First-principles data

We ran PBEsol ΔSCF on r²SCAN geometries on a nearest-neighbor As(Si)–C(O) pair in α-quartz SiO₂ (charge -1, atom: Si with 3 O at 1.62 to 1.66 Å and 1 C at 1.77 Å, 1.7 Å from the defect) (remark: such values missed their lab check; the frozen core may make Si's shifts 10 to 20% too large) and found that its core-level Si 2p binding-energy shift (relative to the perfect crystal) is -2.21 eV.

We ran HSE06-D3(BJ)//r²SCAN+rVV10 on the reaction Ti* + 4 F* + HCl(g) → Ti vacancy + TiF3Cl(g) + HF(g) at a top Ti atom (originally bonded to 4 O and 2 F) on fluorinated anatase TiO₂(101) (10.3 F nm⁻²) (1.16 nm² surface cell) (remark: r2SCAN+rVV10 missed its lab check on which materials etch) and found that its overall reaction energy per atom removed is 3.81 eV.

We ran LDA on r²SCAN+rVV10 geometries on a PbTiO₃(001) thin-film capacitor (polar tetragonal P4mm phase) with TiN(001) electrodes at zero bias (short circuit) (16 cation planes thick, ending in TiO2 below and PbO above, rock-salt TiN strained to fit the film, abrupt single-domain model, polarized toward the top interface) (remark: not checked against measurements; the electrode is strained by up to 8.1%; sensitive to the k-mesh; carriers spilled into the film in r2SCAN+rVV10, so barriers and fields reflect a pinned band edge, not the interface) and found that its out-of-plane electric field in the film (negative if it opposes the polarization) is -0.6 MV/cm.

We ran scalar-relativistic r²SCAN on a free pair of neutral copper and bromine atoms (lowest electronic state found, interaction energy divided by the bare nuclear Coulomb repulsion) (remark: not checked against measurements) and found that its screening function (1.2 Å apart) is 0.00300, its screening function (1.3 Å apart) is 0.00193, its screening function (1.4 Å apart) is 0.00116, its screening function (1.5 Å apart) is 0.000611, its screening function (1.6 Å apart) is 0.000219 and its screening function (1.8 Å apart) is -0.000247.

When the band of the antisymmetric Si-Cl stretch of Cl bonded to Si (mixed with the skeletal bend at Si bonded to three Cl and O; 2 modes per cell) at the reacting site after the step O-H* + SiCl4 → O-SiCl3* + HCl on hydroxyl-covered (0001) face of alpha-Al₂O₃ with 15.3 bridged OH groups/nm² (cell area 1.4 nm²) is calculated with DFT-PBEsol (remark: such values missed their lab check in r2SCAN+rVV10; the product may have lower forms; less sure, as it couples to atoms that were held), the harmonic wavenumber (intensity-weighted mean) is 527 cm-1.

We ran HISS on a Si dangling bond with two Ge back bonds and one Si back bond near the interface between a HfO₂/SiO₂ stack and Si₀.₇₅Ge₀.₂₅(001) strained to the Si lattice constant (0.6 Å into the Si0.75Ge0.25 from interface 4, the lower (001) face of Si0.75Ge0.25 against SiO2, total charge 0, reaction: Si• + NH3 → Si-NH2 + H) (remark: one path at one site in one model; the bonds that change differ from those named; the released atom ends up bonded, not free; not checked against measurements) and found that its energy of the initial state relative to the neutral dangling bond alone and NH3 in the gas is 0.20 eV, its energy of the transition state relative to the neutral dangling bond alone and NH3 in the gas is 1.67 eV and its energy of the final state relative to the neutral dangling bond alone and NH3 in the gas is 1.10 eV.

When gaseous Si(NMe2)2(OiPr)⁻ (singlet, anion of: bis(dimethylamido)(isopropoxo)silicon) is calculated with ωB97X-D3(BJ), the Hirshfeld charge on the Si atom is 0.03 e, the least positive Hirshfeld charge on one dimethylamido ligand is -0.35 e, the most positive Hirshfeld charge on one dimethylamido ligand is -0.33 e and the Hirshfeld charge on the isopropoxo ligand is -0.34 e.

We ran HSE06 ΔSCF on a Si atom (bonded to 4 C at 1.85 to 1.90 Å; 1.8 Å from the defect's centre; 1.3 Å into the 4H-SiC from the interface at the C face (000-1) of 4H-SiC) at a C dangling bond (backed by three Si) (charge 0; spin moment 1 μB; 0.9 Å into the 4H-SiC from the interface at the C face (000-1) of 4H-SiC) in a stack of SiO2 on the polar faces of 4H-SiC (model 3) (remark: atoms' shifts narrowly missed their lab check; one small model of the interface; the mean of any spin-split line; the frozen core made Si's shifts 12% too large in test molecules) and found that its core-level Si 2p binding-energy shift (relative to the same atom without the defect) is -0.06 eV.

We ran HSE06 at r²SCAN's lattice on a nearest-neighbor N(O)–Na(Mg) pair in MgO (space group Fm3̄m) (charge +3, C1 symmetry, local vibrational mode: the 3rd highest of 3, mainly a stretch of Mg-N) (remark: its lab check passed, but had no case like this; may lie within the host's longitudinal optical band) and found that its harmonic wavenumber is 734 cm-1.

When Si₂H₆* → 2 SiH₃* on Cl-precovered Rh(111) (4.0 Cl/nm²) (surface cell area 1.01 nm²) is calculated with harmonic transition-state theory on rev-vdW-DF2 (remark: this method missed its lab check on clean surfaces' barriers; an adsorbed state may be short-lived; the path may rise further; only an estimate, as no saddle converged; further bonds break past the saddle), the log10 of the backward rate constant in s⁻¹ (300 °C, per site at unit coverages) is -16.1.

When In-site-doped In₂O₃ (Ia-3) with [Tl]/([Tl] + [In]) = 3.12% (9.5×10²⁰ cm⁻³) (dopants: neutral and periodic, site neighbors: 6 O, lattice: undoped r2SCAN, site symmetry: 2, SOC: off) is calculated with HSE06 on r²SCAN geometries (remark: not checked against measurements), the calculated band gap of the undoped host is 2.587 eV.

We ran ωB97M-V//PBE0-D3(BJ) on the gas-phase reaction Al(NMe2)(OiPr)2 → Al(NMe2)(OiPr) + OiPr (remark: not checked against measurements) and found that its bond dissociation enthalpy at 298 K is 493.0 kJ/mol, its Gibbs energy of reaction at 298 K and 1 bar is 435 kJ/mol, its Gibbs energy of reaction at 500 K and 1 bar is 393 kJ/mol and its Gibbs energy of reaction at 700 K and 1 bar is 351 kJ/mol.